Calculated properties

Q: What does DFT-r2SCAN give for a defect pair of an yttrium-for-hafnium substitution and a tantalum-for-hafnium substitution in monoclinic hafnium oxide (most favourable atomic arrangement for each defect charge) (remark: the supercell may bias an open shell's anisotropy; not checked against measurements)?
A: The minimum principal component of the elastic dipole tensor, charge state -1, Fermi level at the valence band maximum (positive for expansion) is 4.8 eV, the intermediate principal value of the elastic dipole tensor (positive = expansive) for charge state -1, Fermi level at the VBM is 6.1 eV and the largest elastic dipole eigenvalue at charge -1, Fermi energy at the valence-band maximum (positive if the lattice expands) is 10.3 eV.